Calculated properties

Q: What does DFT (LDA) give for Ag2AlBSe4 [I-4] (remark: doubtful)?
A: The hole mass (harmonic mean over directions) is 0.683 m_e.

Q: What does BEEF-vdW give for K₃BAsP [#9]?
A: The hole mass (harmonic mean over directions) is 1.142 m_e and the energy of mixing from K3BP2 and K3BAs2 in the C2/c structure is 0.112 meV/atom.

Task: estimate the SOGGA result for Mg₃BAsO₃ [#194].
Answer: hole mass (harmonic mean over directions) 0.184 m_e

Task: estimate the TASK result for TlBiSe₃ [#160].
Answer: hole mass (harmonic mean over directions) 0.524 m_e